1. TiSi₂ (titanium disilicide) in Fddd, suspended (111)-oriented film, 0.87 nm in thickness,, a<b<c axis convention, 14 atomic layers, both sides ending in Si with the cut 0.28 Å above the next Si layer, ordered layer of adsorbed Cl (4.4 atoms/nm²) on the top surface, evaluated at 300 K for current along [1-10], by projection on atomic spheres: r²SCAN fraction of the ballistic conductance carried by layer 6 from the top (Si) 1.9 %, fraction of the ballistic conductance carried by layer 7 from the top (Si) 1.9 %, fraction of the ballistic conductance carried by layer 8 from the top (Si) 1.9 %, fraction of the ballistic conductance carried by layer 9 from the top (Si) 1.9 %, fraction of the ballistic conductance carried by layer 10 from the top (Ti) 16.9 %, fraction of the ballistic conductance carried by layer 11 from the top (Ti) 16.5 %
2. β-Si3N4(0001) with 6.0 NH2 and 6.0 NH per nm², reaction N-ZrCl(NH2)2* + NH3 → N-Zr(NH2)3* + HCl (co-reactant's ligand exchange; following N-H* + ZrCl4 → N-ZrCl3* + HCl and then N-ZrCl3* + NH3 → N-ZrCl2(NH2)* + HCl and then N-ZrCl2(NH2)* + NH3 → N-ZrCl(NH2)2* + HCl; the grafted Zr is bonded to one N and three NH2 of the surface), 1.50 nm² cell: transition-state theory on RPBE//r2SCAN+rVV10 (remark: r2SCAN+rVV10 missed its lab check on barriers; the products lie above the transition state) common logarithm of the reaction rate in s⁻¹ per open site under 1 Torr of reactant gas at 100 °C -9.1, common logarithm of the reaction rate in s⁻¹ per open site under 1 Torr of reactant gas at 200 °C -6.6, common logarithm of the reaction rate in s⁻¹ per open site under 1 Torr of reactant gas at 300 °C -5.0, common logarithm of the reaction rate in s⁻¹ per open site under 1 Torr of reactant gas at 400 °C -3.8, log10 of the rate constant (s⁻¹) for reaction from the adsorbed state at 100 °C -1.4
3. HfSiO4 in I41/amd, Al on Si's site next to F on O's site, charge -1, spin 1/2, about Cs symmetry, nucleus: O with 1 Si at 1.60 Å and 2 Hf at 2.14 to 2.18 Å, 2.14 Å from the atom with the most spin: r2SCAN on HSE06 geometries (remark: this charge is never the stable one; the sign means little, as η is near 1) ¹⁷O NQCC 2.57 MHz
4. H interstitial near the SiO₂/4H-SiC(11-20) interface, 6.8 Å into the 4H-SiC from interface 1, bonded to 1 C + 1 Si at charge +1, bonded to 4 Si at charge -1, Fermi level at the VBM of 4H-SiC, against H2 molecules: HISS (remark: one site in one model; its depth differs with its charge; not checked against measurements) formation energy for a defect charge of -1 4.69 eV
5. beta-gallium sesquioxide, Zn replacing Ga next to interstitial Li, charge +1, spin 1/2, on the Ga site with 4 O at a mean 1.84 Å, about C1 symmetry, nucleus: Zn with 4 O at 1.85 to 2.02 Å and 1 Li at 2.27 Å, part of the defect, 1.92 Å from the atom with the most spin: DD-PBE0 on HSE06 geometries (remark: the isotropic part lacks core polarization) ⁶⁷Zn isotropic hyperfine interaction A_iso -14.0 MHz, axial hyperfine parameter b(⁶⁷Zn) (where A∥ = a + 2b) -1.16 MHz
6. monolayer of NbOI₂-structured NbOClI with its Cl above and its I below, nonpolar reference, fully relaxed: GGA-PBEsol (remark: not checked against measurements) energy difference ΔE (this structure minus the polar one) 4.07 meV per 8-atom cell
7. zinc-blende Si₀.₅Ge₀.₅, Sn replacing Ge next to interstitial H, an ordered alloy, charge 0, spin 1/2, about C3v symmetry, nucleus: Ge with 4 Si at 2.39 to 2.41 Å and 1 H at 2.74 Å, 3.88 Å from the atom with the most spin, mean of 3 alike: PBEsol on HSE06 geometries (remark: this charge is never the stable one; sensitive to the k-mesh) site spin magnetisation (Voronoi-cell integration) 0.019 electrons
8. metathesis reaction RhF₆ + BCl₃ → RhClF₅ + BCl₂F in the gas phase: PW6B95-D3(BJ)//ωB97X-D3(BJ) (remark: not checked against measurements) heat of reaction ΔH at 298 K -108.4 kJ mol⁻¹
9. fluorinated wurtzite ZnO(10-10), with 11.9 F per nm², band of the antisymmetric Zn-O stretch of O bonded to four Zn (8 modes per cell), computational cell 1.3 nm² in area: r2SCAN+rVV10 (remark: such values missed their lab check in r2SCAN+rVV10) position of the band's lowest-lying mode in the harmonic approximation 515 cm-1, upper end of the band's harmonic frequency range 559 cm-1, harmonic frequency (E ⊥ surface) 558 cm-1, harmonic IR band position for light polarized parallel to the surface 516 cm-1
10. crystalline MgF₂ in P42/mnm, etch reaction MgF2(s) + 2 HI(g) → MgI2(g) + 2 HF(g): HSE06-D3(BJ)//r2SCAN+rVV10 (remark: only r2SCAN+rVV10 has a lab check's verdict) energy of the overall reaction per atom removed 3.47 eV
11. the reaction SiH3N(CH3)2* → SiH2N(CH3)2* + H* on Si-terminated Mo3Si(110) precovered with 3.7 PF3 per nm², 1.35 nm² cell: RPBE//rev-vdW-DF2 (remark: the layer rearranges into a higher form than its reference, and a lower one may exist) apparent activation energy relative to the gas-phase reactant 0.52 eV, coverage-induced shift of the transition-state energy from its clean-surface value, both relative to the gas phase 1.49 eV
12. hydroxylated MgO(111), with 13.1 bridging OH per nm², after replacing 9.8 OH per nm² by Br, reaction OH(surface) + HBr(g) → Br(surface) + H2O(g), 0.92 nm² cell: r2SCAN+rVV10 (remark: not checked against measurements; a rebuilt layer, which a real surface needn't reach) ΔEr averaged over coverage from 0 to this value 0.39 eV, average reaction energy from 6.6 per nm² to this coverage 0.56 eV